Within r²SCAN, pyrite-type platinum diphosphide is found to have a clamped-ion permittivity ε_∞ computed with the r2SCAN functional of 16.41.
AgCuS in P213 was studied in r²SCAN, where its ρ_calc equals 6.71 g/cm³, its formation energy with respect to competing phases equals 60 meV atom⁻¹, its crystal binding energy relative to isolated atoms equals 3.37 eV atom⁻¹ and its DOS(E_F) equals 0.02 per eV per atom. In the lab, AgCuS (stromeyerite, Cmcm) shows a density of 6.26 g/cm³ (calculated from X-ray cell).
Within r²SCAN, La2Tc3O9 in P-3m1 is found to have a ρ_calc of 6.53 g/cm³, a formation energy with respect to competing phases of 57 meV atom⁻¹ and a crystal binding energy relative to isolated atoms of 6.14 eV atom⁻¹.
Within r²SCAN, CsAg2As in I4_1/amd is found to have a net spin moment of 0.00 Bohr magnetons per atom.